Co2 Ir1 Pd1 Si8 (P2/m, No. 10)
functional: LDA
mean distance from Co to its 8 nearest neighbours: 2.302 Å
mean distance from Ir to its 8 nearest neighbours: 2.434 Å

Co1 Ga12 Ir3 (Amm2, No. 38)
functional: PBEsol
mean distance from Co to its 8 nearest neighbours: 2.399 Å